Computed values

Task: estimate the LAK ΔSCF on r2SCAN geometries result for a Ga atom (neighbours O at 1.80, 1.89 and 1.99 Å; H at 1.59 Å; nearest metal Zn at 3.20 Å; 1.59 Å from the defect) at an O vacancy holding one H (charge -1; as H on metal; the missing O was bonded to 2 In, 1 Ga and 1 Zn; nearest metals Ga at 1.7 Å, Zn at 2.6 Å, In at 2.6 Å, In at 3.0 Å and Zn at 3.4 Å) in a-InGaZnO4 at a low density of 4.75 g/cm³ (remark: not checked against measurements; a learned potential made the glass; it may ionize in a larger cell; metals trap two of the electrons, and in HSE06 such forms are almost never as stable as charge +1; includes a lasting rearrangement of the glass; without the cell's charged background, about 0.2 eV higher per unit of positive charge).
Answer: gallium 2p core-level binding energy minus its mean value in the film without defects -0.23 eV

Task: estimate the rev-vdW-DF2 result for AlH(CH3)Cl* → AlHCl* + CH3* on Al/Ni-terminated NiAl(110).
Answer: Al-C separation at the saddle point for the dissociating bond 2.96 angstrom, magnitude of the imaginary vibrational wavenumber at the saddle point, slab kept rigid 95 1/cm, transition-state net Bader charge of the adsorbate -0.14 e and ΔE_ZPE‡ for the forward reaction -0.03 eV

Task: estimate the HSE06-D3(BJ)//r2SCAN+rVV10 result for the etch step (*O)SiF3 + HCOOH(g) → *OH + SiF3(OCHO)(g) (HCOOH breaking the last Si-O back bond; once the site has reacted with 2 HF) on amorphous SiO2 with 4.1 OH per nm² (at the Si that starts bonded to F at 1.56, F at 1.57, F at 1.57 and O at 1.60 Å, whose 1.60 Å bond breaks, 1.45 nm² cell) (remark: r2SCAN+rVV10 missed its lab check on barriers; a better way to the gas may need less; a higher saddle may lie on the way; one patch of a glass that a learned potential made; one site of one small amorphous model; the saddle covers only a later part of the step; the surface is metastable, as it has a lower form).
Answer: overall energy barrier (largest increase from any state to a subsequent one, including desorption) 1.22 eV

Task: estimate the DFT (PBEsol) result for Ti_5 on O-terminated TiN(111), O filling every site of the next N layer (most stable structure located, not reacted with the substrate) (remark: the same calculation in r2SCAN+rVV10 missed its lab check; rests on an intact structure that is metastable against reacting with the surface; its magnetic state differs between methods; an idealized termination).
Answer: energy released per atom when isolated adatoms aggregate into the cluster (positive if exothermic) -0.84 eV, detachment energy of one atom to an isolated adatom -1.20 eV, per-atom energy with the bulk metal as zero 0.33 eV, per-atom atomisation energy of the adsorbed cluster into gas-phase atoms, leaving the clean slab 5.49 eV and splitting energy into 3-atom + 2-atom adsorbed clusters -1.22 eV

Task: estimate the r2SCAN ΔSCF on r2SCAN+rVV10 geometries result for a Y atom (bonded to 6 N and 3 C) of gaseous tris(N,N'-diisopropylformamidinato)yttrium (Y(iPr-fmd)3) (in the isolated-molecule limit) (remark: its lab check passed, but lacked some of these elements; its calibration, in a metal, may not carry over; less sure for a transition metal in a compound).
Answer: Y 3d5/2 ionization potential (IP, relative to vacuum, aligned to one experimental line) 162.21 eV

Task: estimate the HSE06 on r2SCAN geometries result for gallium oxide (#12) (β-Ga2O3 structure, b < c < a, β = 104°, (100)[00-1] shear, other stress components relaxed) (remark: on a coarse k-mesh that may miss the band edges).
Answer: band gap at the r2SCAN maximum stress 3.33 eV

Q: What does B2GP-PLYP-D3(BJ)//ωB97X-D3(BJ) give for the gas-phase dissociative electron attachment e⁻ + NbEtF4 → NbEtF3⁻ + F (remark: not checked against measurements; a ground state's spin is unsure)?
A: The thermochemical onset at 0 K is 4.43 eV.

Task: estimate the HSE06 on r2SCAN+rVV10 geometries result for o-ZrO2 (Pca2₁, polar) ((111)-oriented film under -3% epitaxial (biaxial) strain, coherent switching in which polar and spacer layers interchange) (remark: not checked against measurements; the path passes a structure below both polar states).
Answer: ferroelectric switching barrier 14.7 meV per formula unit

Task: estimate the dielectric-dependent range-separated hybrid r2SCAN result for freestanding 1T-HfS2 monolayer with one Cl adatom.
Answer: q at EF = E_VBM + Eg/2 -1 e, highest stable charge state 1 e and smallest stable q (signed) -1 e

Q: What does HSE06-D3(BJ)//r2SCAN+rVV10 give for the etch step (*Si)2SiF2 + F2(g) → (*Si)SiF3 + *SiF (F2 breaking the Si-Si back bond; once the site has reacted with 1 F2) on Si(100)-(2×1) surface with every surface dimer terminated by one F per atom (periodic surface cell, 1.18 nm² in area) (remark: not checked against measurements)?
A: The reaction energy from the separated reactants to the product is -7.19 eV and the ΔE_rxn (separated reactants → product, most favourable site found) is -7.57 eV.

Q: What does r2SCAN+rVV10 give for an O atom (in OH; bonded to H, and to Ir of the surface; accepting an H bond from O) of reacted H2O2 (split into 2 × OH (on Ir)) on Ir(111) slab with a p(2×2) array of O adatoms in threefold fcc positions (¼ monolayer) (surface coverage 0.98 nm⁻²) (remark: other products may be lower)?
A: The bond length d(O-H) is 0.97 angstrom, the d(O–Ir_surf) is 2.01 angstrom, the H···A distance as acceptor A in O–H···A is 1.53 angstrom and the vertical distance above the highest heavy atom of the adsorbate-free surface is 0.8 angstrom.

Q: What does optB86b-vdW give for 7-layer MoSe2 with AbA BcB CaC AbA BcB CaC AbA stacking (sites labeled bottom to top, uppercase for anions and lowercase for cations) (remark: not checked against measurements)?
A: The lattice constant (fixed at the monolayer value) is 3.291 angstrom, the per-interface interlayer cohesive energy is 24.98 meV Å⁻², the ΔV (top vacuum − bottom vacuum) is -316.5 mV and the P_2D (out of plane, positive upward) is -2.802 pC/m.

Q: What does r2SCAN+rVV10 on rescaled rev-vdW-DF2 geometries give for Al in place of one Sc atom in the top plane of the Sc-terminated ScSi(010) surface (axes c < a < b) (remark: the same calculation in rev-vdW-DF2 missed its lab check on pure metals)?
A: The reaction energy ΔE for host + Al(s) → Al-substituted host + Sc(s) is 2.13 eV.

Q: What does r2SCAN + Boltzmann transport give for ε-Ti2N (P42/mnm) (remark: this method missed its lab check)?
A: The phonon-limited electron mean free path at 295 K along the a axis, calculated as ρλ divided by the phonon-limited resistivity is 5.50 nm, the EMFP at 295 K, ∥ c (ρλ product / phonon-limited resistivity) is 5.69 nm, the a-axis electron mean free path at 295 K (current-weighted average) is 5.89 nm and the current-weighted electron mean free path along the c axis at 295 K is 6.06 nm.

Q: What does harmonic transition-state theory on rev-vdW-DF2 give for the elementary step MoO2(NH2)Cl2* → MoO2(HCl)(NH)Cl* on β-Mo2N(001) with Mo/N termination (remark: this method missed its lab check on barriers)?
A: The 200 °C forward rate constant, log10(k/s⁻¹) is -0.7, the 300 °C forward rate constant, log10(k/s⁻¹) is 1.8, the 400 °C forward rate constant, log10(k/s⁻¹) is 3.5 and the log10 of the reverse rate constant in s⁻¹ at 300 °C is 11.4.

Task: estimate the ωB97M-V//ωB97X-D3(BJ) result for the gas-phase reaction Hf(CH3O)(MeCp)2(CH3) + Si(NH2)4 → Hf(CH3O)(MeCp)2(NH2) + Si(CH3)(NH2)3 (second reactant: a molecular model of an amino group; surface modeled: silicon nitride) (remark: not checked against measurements; another of the model's groups binds in the highest saddle, which may lie too low; part of the path wasn't followed, so the barrier may be higher).
Answer: activation enthalpy ΔH‡ at 298 K for the singlet pathway from isolated reactants 96.7 kJ/mol